Crystal, Symmetry, Case, Theory, Result
MgCd2Zn3O6, -, "thin (10-10)-oriented layer, about 10 Å thick ({11-20} on the underlying hexagonal axes), with Ge for the outermost Cd", DFT (r2SCAN), electron affinity 4.3 eV
Sn2AsI, R-3m, "(11-20) facet, 6.4 Å film", DFT (LDA), specific surface energy 0.5 J m-2